According to MACE-MPA-0 (machine-learned potential), Rb3K2AgSb2 (space group R-3m) has a volume of 39.9 Å³ per atom.